Simulation summary

A two-dimensional structure of Ge$_{4}$Se$_{3}$S was studied in PBE, where its ionisation energy equals 4.1 eV. The (100) surface of SiGeO4 [Cmmm] (9.2 Å film) was studied in PBEsol, where its ionisation energy equals 7.8 eV. In the lab, TiO2 (phase not stated) shows an ionisation energy of 7.3 eV. Within LDA, the (100) surface of TiO2(B) [C2/m] (11.7 Å film) is found to have an ionisation energy of 7.8 eV. an In$_{5}$P$_{3}$As$_{2}$(11$\bar{2}$0) slab [No. 160] (t$_{film}$ = 4.2 Å) was studied in PBEsol, where its ionisation energy equals 5.3 eV. Within r2SCAN, the (010) surface of TiSiO4 [Cmmm] (9.4 Å film) is found to have an ionisation energy of 7.6 eV. Within PBE, a two-dimensional structure of HfPtS$_{2}$Te$_{2}$ (remark: doubtful) is found to have an ionisation energy of 4.5 eV. Within HSE03, a Mg$_{2}$Cl$_{3}$Br(11$\bar{2}$0) slab [No. 187] (t$_{film}$ = 10.8 Å) is found to have an ionisation energy of 7.3 eV. Within HSE06, a sheet of Sc2Te3 is found to have an ionisation energy of 5.6 eV. Within PBE0@PBE, the (010) surface of Al3GaP4 [Cm] (3.9 Å film) is found to have an ionisation energy of 6.8 eV. S replacing Cl in a sheet of V$_{2}$Cl$_{3}$Br$_{3}$ (8.33% S substitution) was studied in r2SCAN (remark: doubtful: the cells may differ in a second way, such as a distortion that only some of them made, so their differences needn't come from the stated change), where its ionisation energy equals 6.5 eV. Within PBE+D3(BJ), a two-dimensional structure of PbSiCS [No. 160] (layer count 2) (remark: doubtful) is found to have an ionisation energy of 4.3 eV. Within revPBE+D3(BJ), a sheet of InS [R3m] (2 layers) is found to have an ionisation energy of 6.2 eV. A neutral vacant Ga site in a sheet of InGaS$_{2}$ (simulation box of 36 atoms) was studied in HSE06 (remark: doubtful), where its ionisation energy equals 6.6 eV. When ZnTe (cubic) is measured, the ionisation energy is 5.76 eV (298 K, photoelectric threshold). Within WC, a wurtzite zinc telluride(11$\bar{2}$0) slab (t$_{film}$ = 4.4 Å) is found to have an ionisation energy of 5.7 eV. Within PBE+D3(BJ), the (110) surface of chalcopyrite AgGaS2 [I-42d] (6.0 Å film) is found to have an ionisation energy of 5.9 eV. When SiO2 (amorphous) is measured, the ionisation energy is 9.4 eV. The (0001) surface of α-quartz SiO2 [P3121] (9.2 Å film) was studied in PBE, where its ionisation energy equals 8.4 eV.